First-principles data

Formula & Space group & Theory & Result \\
\hline
SrCaCuO3 & Imm2 & r2SCAN+U & magnitude of the Ca quadrupole coupling constant 1.11 MHz; highest Ca NQR frequency 0.235 MHz; main component V$_{zz}$ of the EFG tensor at Cu 0.71 ×10²¹ V/m²; (V$_{xx}$ − V$_{yy}$)/V$_{zz}$ at the Cu site 0.51; magnitude of the Cu quadrupole coupling constant 3.80 MHz; highest Cu NQR frequency 1.98 MHz \\
SrMgInAl2 & Imm2 & r2SCAN meta-GGA & elastic stiffness constant C$_{11}$ 90.9 GPa; elastic stiffness constant C$_{12}$ 27.9 GPa; elastic stiffness constant C$_{13}$ 25.9 GPa; elastic stiffness constant C$_{22}$ 86.6 GPa; elastic stiffness constant C$_{23}$ 23.9 GPa; elastic stiffness constant C$_{33}$ 107 GPa \\
Rb$_2$Zn$_2$AsP & P-6m2 & r2SCAN+rVV10 & electron effective mass m$_n$* (density of states) 0.15 m_0; effective density of states at the conduction band edge at 300 K 1.4e+18 cm⁻³; energy of the next conduction band above the lowest one 0.72 eV; hole eff. mass 0.44 m_0; valence-band density-of-states effective mass 1.5 m_0; effective valence band density of states (300 K) 4.8e+19 cm⁻³ \\
Tl2YGaBr6 & R3 & r2SCAN+rVV10 & splitting of the top two valence bands 0.78 eV \\